DFT results

When MoSi<sub>2</sub> in I4/mmm (Si-rich by 0.2 at.%) is calculated with PBEsol + transition-state theory with r²SCAN vibrations (remark: the same calculation in r2SCAN missed its lab check on diffusion in compounds; may not be converged with the cell's size; a lower path may exist), the E<sub>a</sub> of Si net-transport diffusivity (not tracer) at 300 °C, ∥ c is 4.73 eV, the log10 D_Si (cm²/s) at 100 °C, ∥ c, net transport, not tracer is -62.7, the log10 D_Si (cm²/s) at 300 °C, ∥ c, net transport, not tracer is -40.4 and the log10 D_Si (cm²/s) at 400 °C, ∥ c, net transport, not tracer is -34.2.